Calculated properties

Compound & Space group & Method & Remark & Magnetic moment [μB per atom] \\
\hline
LiSc2Te3 & Immm & r2SCAN & - & 0.00 \\
Lu6ZnIn5O18 & Cm & r2SCANh & the magnetic order is undecided & 0.03 \\
BaGe4O9 & P321 & HSE06 & - & 0.00 \\
Mg2MnWO6 & R3 & PBE0 & - & 0.00 \\
quadruple perovskite YCu3Fe4O12 & Im-3 & r2SCAN & - & 0.70 \\
La16CoO16Se3S8 & Cm & r2SCAN & the magnetic order is undecided & 0.00 \\
InGeSe3 & P-31m & HSE06+D3 & - & 0.00 \\
AlSb & - & LDA & - & 0.00 \\
ordered CuGaTe0.5S1.5 & C2 & r2SCAN & - & 0.00 \\
LBO (LiB3O5) & - & r2SCAN & - & 0.00 \\
LiPtIn & P-6m2 & r2SCAN & - & 0.00 \\
xilingolite (Pb3Bi2S6) & - & r2SCAN+rVV10 & - & 0.00 \\
Nd2AlGe6 & C2/m & r2SCAN & 4f moments left out & 0.00 \\
Sr2HgIn3 & Cm & r2SCAN & - & 0.00 \\
La2Ni4CuGe3 & P-4m2 & r2SCAN & - & 0.00 \\
Hf2TcFe3 & P6_3/mmc & r2SCAN & - & 0.00 \\
Al2C & P63/mmc & r2SCAN & - & 0.00 \\
Cu4Hg8Ga3IrS16 & I-4 & r2SCAN & - & 0.00 \\
Cu7ZnCr8O32 & P-1 & r2SCAN+U & - & 0.02 \\
Er2CuAl & P4/mmm & r2SCAN+rVV10 & 4f moments left out & 0.00 \\
orthorhombic GeS & Pnma & r2SCAN+rVV10 & - & 0.00 \\
AgCuZnSnTe4 & I-4 & r2SCAN+rVV10 & - & 0.00 \\
Zn8Ge8WTe7O48 & P312 & r2SCANh & - & 0.00 \\
Nb3V2Ge3 & P6_3/mcm & r2SCAN & the magnetic order is undecided & 0.05 \\
V6OsSi & Pm-3 & r2SCAN & - & 0.00 \\
TmPtIn & P-62m & r2SCAN & 4f moments left out & 0.00 \\
BaIrIn2 & Cmcm & r2SCAN & - & 0.00 \\
double perovskite La2ZnTiO6 & - & HSEsol & - & 0.00 \\
CuBe2GaSe4 & I-4 & r2SCAN+rVV10 & - & 0.00 \\
La2Pd2In & P4/mbm & r2SCAN+rVV10 & - & 0.00 \\
Ca2Cu2Sn3 & Cmcm & r2SCAN+rVV10 & - & 0.00 \\
Mg2BN2Br & C2/c & r2SCAN+rVV10 & - & 0.00 \\